{"compound": "amorphous La2O3/amorphous HfO2 heterostructure", "system": "O atom (bonded to 4 La at 2.32 to 2.63 Å; 5.8 Å into the amorphous La2O3 from the interface) in a stack", "method": "HSE06 ΔSCF", "remark": "atoms' shifts narrowly missed their lab check; one small model of the interface", "core-level O 1s binding-energy shift (relative to the mean line inside the amorphous La2O3) [eV]": 0.09}
{"compound": "amorphous mixed oxide of indium, gallium and zinc in the atomic proportions 2:1:1", "system": "O atom (neighbours Zn at 1.94 Å (which has 4 O), In at 2.07 Å (5 O), In at 2.19 Å (6 O), Ga at 2.32 Å (5 O)), sample 1, generated by quenching, no defect introduced", "method": "LAK ΔSCF on r2SCAN geometries", "remark": "not checked against measurements; a learned potential made the glass", "core-level O 1s binding-energy shift (relative to its element's mean in the defect-free film) [eV]": -0.35}
{"compound": "am-InGaZnO4", "system": "O atom (neighbours Ga at 1.91 Å (which has 4 O), Zn at 2.09 Å (5 O), Zn at 2.12 Å (4 O), In at 2.17 Å (5 O); 2.63 Å from the defect) at an O vacancy holding one H (charge +1; as H on metal; the missing O was bonded to 2 In and 2 Zn; nearest metals In at 2.0 Å, Zn at 2.2 Å, Zn at 2.2 Å, In at 2.6 Å and Zn at 3.2 Å)", "method": "HSE06 ΔSCF on r2SCAN geometries", "remark": "not checked against measurements; a learned potential made the glass; without the cell's charged background, about 0.2 eV higher per unit of positive charge", "core-level O 1s binding-energy shift (relative to its element's mean in the defect-free film) [eV]": 0.45}
{"compound": "Al2O3/GaN(0001) stack", "system": "O atom (bonded to 3 Al at 1.76 to 1.87 Å; 1.9 Å from the defect's centre; 3.9 Å into the amorphous Al2O3 from the interface at the Ga face (0001) of GaN) at an O vacancy (charge 0; 2.7 Å into the amorphous Al2O3 from the interface at the Ga face (0001) of GaN) in a stack", "method": "PBEsol ΔSCF on HSE06 geometries", "remark": "atoms' shifts narrowly missed their lab check; one small model of the interface; the glass has partly ordered", "core-level O 1s binding-energy shift (relative to the same atom without the defect) [eV]": 0.88, "initial-state part of the O 1s shift (relative to the same atom without the defect) [eV]": 0.96, "final-state (screening) part of the O 1s shift (relative to the same atom without the defect) [eV]": -0.08}
{"compound": "4H-SiC", "system": "defect pair of an O interstitial and an O interstitial, 4H polytype, charge -2, atom: O with 4 Si at 1.77 to 1.88 Å and 1 O at 2.30 Å, part of the defect", "method": "PBEsol ΔSCF on r2SCAN geometries", "remark": "such values missed their lab check", "core-level O 1s binding-energy shift (relative to O on C's site at charge +2) [eV]": -4.22}
{"compound": "Pt(111)/a-SiO2/Pt(111)", "system": "O atom (bonded to 1 Si at 1.59 Å and 1 Pt at 2.00 Å with an angle of 132°; 1.8 Å into the amorphous SiO2 from the electrode's outer plane) in a stack", "method": "PBEsol ΔSCF on r2SCAN geometries", "remark": "atoms' shifts narrowly missed their lab check; one small model of the interface; the stack has a lower, rebuilt form; the shift's zero is unsure by a few tenths of an eV", "core-level O 1s binding-energy shift (relative to the mean line 3 to 5.5 Å from the metal in the amorphous SiO2) [eV]": -2.46, "initial-state part of the O 1s shift (relative to the mean line 3 to 5.5 Å from the metal in the amorphous SiO2) [eV]": -0.25, "final-state (screening) part of the O 1s shift (relative to the mean line 3 to 5.5 Å from the metal in the amorphous SiO2) [eV]": -2.21}
{"compound": "SiO2 on (001)-oriented Si0.75Ge0.25 strained to match the silicon lattice", "system": "O atom (bonded to 2 Si at 1.63 to 1.64 Å with an angle of 134°; 4.0 Å from the defect's centre; 2.5 Å into the amorphous SiO2 from the interface) at an O vacancy (charge 0; 5.6 Å into the amorphous SiO2 from the interface) in a stack", "method": "r2SCAN ΔSCF on HSE06 geometries", "remark": "atoms' shifts narrowly missed their lab check; one small model of the interface; the alloy is an ordered stand-in", "core-level O 1s binding-energy shift (relative to the same atom without the defect) [eV]": 0.04}
{"compound": "monoclinic-phase (001) HfO2 on top of a-SiO2", "system": "O atom (bonded to 2 Hf at 1.93 to 1.96 Å with an angle of 121°; 5.2 Å from the defect's centre; 0.3 Å into the monoclinic HfO2 from the interface) at interstitial H (charge -1; 1.3 Å into the amorphous SiO2 from the interface) in a stack", "method": "r2SCAN ΔSCF on HSE06 geometries", "remark": "atoms' shifts narrowly missed their lab check; one small model of the interface", "core-level O 1s binding-energy shift (relative to the mean line inside the monoclinic HfO2 without the defect) [eV]": -1.02}